Calculated properties

Q: What does PET-MAD-S 1.6 (machine-learned potential) give for K$_{6}$OPo$_{2}$ (No. 164)?
A: The average volume per atom is 34 Å^3/atom.

Task: estimate the r2SCAN result for LaEr$_{2}$Ga (No. 123) (remark: doubtful).
Answer: average DOS within approximately ±0.2 eV of the Fermi level 1.803 states/eV per atom

Task: estimate the r2SCAN+D3(BJ) result for rhombohedral Al4TeSeS2 (R3m, rhombohedral) (pressurized to 1 GPa).
Answer: calculated smallest valence-to-conduction band gap at the same k-point 1.772 eV

Task: estimate the PBEsol on HSE06 bands + spin-orbit coupling result for MgCdSe$_{2}$ (No. 115).
Answer: directionally averaged electron mobility at 300 K 379.8 cm²/Vs, in-plane (basal) electron mobility at 300 K 383.9 cm²/Vs, c-axis electron mobility at 300 K 371.7 cm²/Vs, electron mobility μ$_{n}$ (avg. in strained plane, T = 300 K) 383.9 cm²/Vs, cross-plane electron mobility (normal to the strained plane, 300 K) 371.7 cm²/Vs and μ$_{h}$ (300 K, directional average) 27.87 cm²/Vs

Task: estimate the PET-OMAD-S+D3(BJ) (machine-learned potential) result for InBiS$_{3}$ (No. 12).
Answer: formation enthalpy -0.5 eV/atom

Task: estimate the LDA result for ZrTi$_{2}$Ni$_{3}$Si$_{3}$ (No. 156) (biaxially strained by +3% in the (0001) plane).
Answer: energy difference ΔE with respect to the unstrained lattice 25.65 meV per atom and direction-averaged in-plane stress σ$_{ip}$ (positive for tension) 9.232 GPa

Task: estimate the PBEsol result for Cd$_{3}$Zn$_{2}$S$_{4}$Se (No. 160) (remark: without LO-TO splitting).
Answer: ω$_{max}$(Γ) 330 cm⁻¹

Q: What does PBEsol give for Mg2RuGa3 (R-3m)?
A: The formation enthalpy is -0.3 eV/atom.

Q: What does r2SCAN give for W$_{3}$C$_{2}$ (No. 167)?
A: The density is 16.34 g/cm³, the average distance from each atom to its closest neighbor is 2.101 angstrom, the unit-cell parameter a is 5.140 angstrom, the lattice parameter c is 15.34 angstrom and the W-site bond length averaged over the 4 nearest neighbours is 2.132 angstrom.

Q: What does PBEsol give for CaSn$_{2}$As (No. 123) (at the lattice parameters of CaSn$_{2}$Sb)?
A: The average DOS within approximately ±0.2 eV of the Fermi level is 0.557 states/eV per atom and the ⟨v$_{F}$⟩ is 6.757 10⁵ m/s.

Task: estimate the PBEsol result for NbRuSi (No. 129).
Answer: electron-phonon resistivity at 300 K 35 micro-ohm cm

Task: estimate the HISS result for Mg$_{4}$NiRh (No. 65).
Answer: bulk elastic modulus 62 GPa

Q: What does HISS give for Zn$_{2}$SnSiAs$_{4}$ (No. 121) (biaxially strained by +0.8% in the (001) plane)?
A: The calculated energy gap is 1.1 eV.

Task: estimate the HSE06+D3(BJ) result for CaThI$_{4}$Br$_{2}$ (No. 5).
Answer: G$_{VRH}$ 8.38 GPa, polycrystalline Young's modulus (Hill) 21.62 GPa, highest Γ-point phonon frequency of the simulation cell 217.1 cm⁻¹, alloy formation enthalpy from the C2/m parent compounds CaThI$_{6}$ and CaThBr$_{6}$ 9.774 meV per atom and Hill-averaged Poisson ratio 0.289

Task: estimate the PET-OMat-S (machine-learned potential) result for Mg$_{6}$AlIn (No. 123) (remark: without LO-TO splitting).
Answer: ω$_{max}$(Γ) 247 cm⁻¹

Q: What does HSE06 give for Nb$_{6}$WAl (No. 65) (remark: without LO-TO splitting)?
A: The ω$_{max}$(Γ) is 338 cm⁻¹.